DFT results

Task: estimate the r2SCAN result for substitutional hydrogen on the oxygen site in zircon-type lanthanum vanadate (3.12% H doping).
Answer: net spin moment of the cell 1 μB and largest spin moment on one atom 0.721 μB

Q: What does PBEsol give for BaZn2AlGe (space group I4mm)?
A: The lowest optical phonon at the zone centre (negative if imaginary) is 65.94 cm⁻¹.

Q: What does SevenNet-0 (machine-learned potential) give for substitutional copper on the tin site in strontium orthostannate (Sr2SnO4) (space group Cmce) (substitution level 1/4)?
A: The substitution energy is 4.78 eV.

Q: What does rev-vdW-DF2 give for the (10-10) surface of MgY2Rh3 (space group P-3m1) (4.0 Å film)?
A: The work function is 3.26 eV.

Q: What does Hartree-Fock give for substitutional rhodium on the copper site in CZTSe (Cu2ZnSnSe4) (space group I-42m) (25% Rh doping) (remark: doubtful)?
A: The calculated widest gap near the Fermi level is 5.981 eV and the calculated gap between filled and empty levels is 5.981 eV.
Measurements on undoped Cu2ZnSnSe4 (kesterite, I-4) find a band gap of 1.05 eV (direct, at zone centre, diffuse reflectance and transmission).

Task: estimate the HSE06 result for Cd substituting for In in RhPdIn2 (space group P4/mmm) (1 in 16).
Answer: density of states within about 0.4 eV of the Fermi level 0.307 states/eV per atom

Q: What does HSE06 give for substitutional niobium on the molybdenum site in sodium hexachloromolybdate(III) (Na3MoCl6) (space group P-31c) (substitution level 1/4) (remark: doubtful)?
A: The largest spin moment on one atom is 2.552 μB.

Task: estimate the PET-OMAD-S (machine-learned potential) result for the (010) surface of Sr2CdSb2 (space group Cmc21) (8.8 Å film).
Answer: surface energy 0.54 J/m²

Q: What does WC give for InAl3P2As2 (space group Pm)?
A: The calculated widest gap near the Fermi level is 1.011 eV and the calculated gap between filled and empty levels is 1.011 eV.

Q: What does PBEsol give for Ni2CaP4 (space group Fddd)?
A: The elastic Debye temperature is 426.9 K.

Task: estimate the r2SCAN result for substitutional magnesium on the indium site in InYb3C (space group Pm-3m) (substitution level 1/8) (remark: doubtful).
Answer: lattice constant a 4.895 Å and mean distance from the doped site to its 12 nearest neighbours 3.529 Å

Task: estimate the r2SCAN result for the (001) surface plane of CuPt2 (space group Cmcm) (film thickness 3.9 Å).
Answer: density of states within about 0.2 eV of the Fermi level 1.090 states/eV per atom

Task: estimate the PBEsol result for NiCo2 (space group I4/mmm) (remark: without LO-TO splitting).
Answer: highest zone-center phonon frequency 266 cm⁻¹

Q: What does HISS give for the (001) surface plane of K2TeBr4I2 (space group C2/m) (film thickness 19.3 Å)?
A: The electron affinity is 3.76 eV.

Q: What does LAK give for monoclinic WO3 (space group P21/c) (remark: doubtful: it includes the strain energy of another functional's geometry)?
A: The formation energy is -2.38 eV per atom.
When it is measured, the formation enthalpy is -201.45 kcal/mol (298 K, yellow form).

Q: What does N12 give for PtNiTe10 (space group C2/m) (remark: doubtful: it includes the strain energy of another functional's geometry)?
A: The formation energy is -0.12 eV per atom.

Task: estimate the PBEsol result for substitutional gallium on the platinum site in Al3Pt2 (space group P-3m1) (substitution level 1/18) (remark: doubtful).
Answer: substitution energy 2.60 eV

Q: What does r2SCAN give for the (110) surface plane of Mn2CrC (space group Cmcm) (film thickness 12.6 Å) (remark: doubtful)?
A: The density of states within about 0.2 eV of the Fermi level is 0.665 states/eV per atom, the spin polarisation near the Fermi level is 11.57 % and the largest spin moment on one atom is 3.834 μB.

Q: What does PBEsol give for the (110) surface plane of ordered InP0.5Sb0.5 (space group Amm2) (film thickness 3.6 Å)?
A: The density of states within about 0.2 eV of the Fermi level is 0.345 states/eV per atom.

Task: estimate the PBEsol result for AlLaBi2O6 (space group R3).
Answer: formation energy -2.19 eV per atom

Q: What does r2SCAN+D3(BJ)-ATM give for Li3KCs2Se3O12 (space group Imm2)?
A: The highest zone-centre vibration of the computed cell is 975.5 cm⁻¹.

Q: What does HSE06 give for the (010) surface plane of Sr3SSe2 (space group Immm) (film thickness 12.3 Å)?
A: The mean distance to the nearest neighbour is 3.048 Å, the distance between the film's outermost nuclei is 9.426 Å and the shortest distance between two atoms is 2.994 Å.

Task: estimate the PBEsol result for Al2Cu3Y2 (space group C2/m).
Answer: formation energy -0.35 eV per atom

Q: What does r2SCAN give for SnCa2GeSe4 (space group P2/m)?
A: The lattice constant a is 7.238 Å, the lattice constant b is 4.174 Å and the lattice constant c is 7.278 Å.